Simulation summary

VGaO4 (I4_1/a, tetragonal) by r2SCAN meta-GGA (remark: doubtful: two programs disagree under PBEsol) -> mass per unit volume 4.235 g/cm^3, c lattice constant 15.08 angstrom
Ta3HfC4 (Pmmm) by HSE06 hybrid DFT -> formation enthalpy -0.84 eV/atom
Rb2SeBr4I2 (C2/m) by DFT (PBEsol) (remark: doubtful) -> m_h* (harmonic average over directions) 1.016 m₀
Ga4As3Sb (Amm2) by r2SCAN meta-GGA -> calculated lowest direct band-gap energy E_dir 0.152 eV [expt.: GaAs0.75Sb0.25 (alloy, F-43m): band gap 1.08 eV (film, 300 K, photoemission)]
CdAu2Al (Cm) by PET-OMAD-S (machine-learned potential) -> formation enthalpy -0.23 eV/atom
BeKSb (P-6m2, hexagonal) by HSE06 hybrid DFT -> calculated lowest direct band-gap energy E_dir 1.824 eV, m_h* (harmonic average over directions) 0.301 m₀
La2S3 (C2/c, monoclinic) by r2SCAN meta-GGA (remark: without LO-TO splitting) -> top zone-centre optical mode 291 cm^-1
AgNi7 (Fm-3m, cubic), lattice fixed to that of Pd7Ag by PBEsol+SOC -> maximum atom-resolved spin moment 0.763 μB, largest magnitude of the atomic orbital moment μ_L 0.099 μB
Ga4Ni4NbTa3 (P-43m, cubic) by HSE06 hybrid DFT -> calculated band gap E_g 0.35 eV
Al3GaIn2N6 (P3m1, trigonal) by DFT (PBEsol) (remark: without LO-TO splitting) -> top zone-centre optical mode 802 cm^-1
ZrHf3Y4P4 (C2/m, monoclinic) by DFT (PBEsol) -> Θ_D (elastic) 350.3 K
Ru3W5 (P4/mmm, tetragonal) by MACE-MPA-0 (machine-learned potential) -> formation enthalpy 0.24 eV/atom
TaAl2C3 (P-3m1, trigonal) by BEEF-vdW -> calculated band gap E_g 0.00 eV
Al3GaSbAs3 (Pmm2, orthorhombic) by r2SCAN+D4 (remark: doubtful) -> m_h* (harmonic average over directions) 0.328 m₀
Co2MoHf2Ta (Fmm2, orthorhombic) by r2SCAN+rVV10 -> volume 15.7 Å3/atom
PbSn3Te4 (Pm-3m, cubic) by PET-OMAD-S (machine-learned potential) -> bulk modulus B_0 42 GPa